crystal, space group, case, theory, remark, result
Ni2Ge (dinickel germanide), No. 189, "Ge_Ni (q = 0) (13-fold site), Ge-rich limit, 27-atom supercell", optB88-vdW, doubtful: it includes the strain energy of another functional's geometry, formation energy 1.68 eV
Fe8Ni, No. 139, "(100) slab, 8.4 Å thin film", PBEsol+DMFT, -, computed band gap 0.00 eV
Cs2LaLuS4, No. 164, "Hf_La, sublattice concentration 1/4", HSE06, -, computed gap between filled and empty levels 0.000 eV
Ca3In3PdSn2, No. 189, -, SevenNet-l3i5 (machine-learned potential), -, formation energy -0.60 eV/atom
Pd3Pt3SiY2, No. 1, -, optB86b-vdW, doubtful: it includes the strain energy of another functional's geometry, energy of mixing from Y2Pt6Si and Y2Pd6Si in the R-3m structure -17.32 meV/atom
CaRh2GaGe, P4/nmm, -, vdW-DF, doubtful: it includes the strain energy of another functional's geometry, formation energy -0.70 eV/atom
Ba2Bi2SY2, No. 139, "(100) slab, 5.2 Å thin film", HSE12s, -, computed band gap 0.00 eV
Al4Fe7Ga, No. 164, -, r²SCAN, doubtful: it includes the strain energy of another functional's geometry, formation energy -0.17 eV/atom
Al7Ba2Zn, No. 115, "Y_Ba, sublattice concentration 1/8", LDA, -, density of states within about 0.4 eV of the Fermi level 0.300 states/eV per atom
Mo2RhV3, No. 123, "(110) slab, 8.6 Å thin film", r²SCAN, -, surface energy 2.72 J/m2
AuAlS2, P2/c, "(110) surface, 12.6 Å film", LDA, -, electron affinity 4.89 eV
Pd10TaV, No. 12, -, r²SCAN, -, mean distance from V to its 12 nearest neighbours 2.744 Å; mean distance from Ta to its 12 nearest neighbours 2.746 Å
Mg3Pd4Ta, No. 123, -, PBEsol, -, density of states within about 0.4 eV of the Fermi level 0.412 states/eV per atom
AuMgSr, No. 62, "(001) slab, 4.5 Å thin film", SevenNet-0 (machine-learned potential), -, surface energy 0.40 J/m2
Cd2Hg3S2Te6Zn3, No. 5, -, SevenNet-0 (machine-learned potential), -, transverse speed of sound in a polycrystal 1.347 km/s; elastic Debye temperature 143.5 K
Ag3Al2Sr, No. 191, -, r²SCAN, -, density of states within about 0.4 eV of the Fermi level 0.426 states/eV per atom
LaAg2O4, I41/a, "neutral He interstitial, 28-atom cell, from the pure elements", r²SCAN, -, formation energy 2.08 eV
Nb (niobium), No. 66, "(001) slab, 4.8 Å thin film", HSE12s+SOC, -, density of states within about 0.2 eV of the Fermi level 1.137 states/eV per atom
HgSSeZn, No. 6, "(010) slab, 14.1 Å thin film", vdW-DF2, doubtful: it includes the strain energy of another functional's geometry, surface energy 0.23 J/m2
Sn2SrZn, No. 11, "(010) slab, 13.5 Å thin film", HISS, -, density of states within about 0.2 eV of the Fermi level 0.261 states/eV per atom
Al6CuLa2Si4, No. 166, -, WC, -, computed band gap 0.00 eV
FeMnSi, No. 189, -, OFR2, -, density of states within about 0.4 eV of the Fermi level 0.696 states/eV per atom; spin polarisation near the Fermi level -12.45 %; largest spin moment on one atom 3.014 μB
LaPtSn, No. 157, "v_Pt (q = 0) (next to 3 La and 6 Sn), 27 atoms per supercell", LDA, -, density of states within about 0.4 eV of the Fermi level 0.474 states/eV per atom
AgIn2Yb, No. 63, -, r²SCAN, doubtful: two programs disagree under PBEsol, formation energy -0.43 eV/atom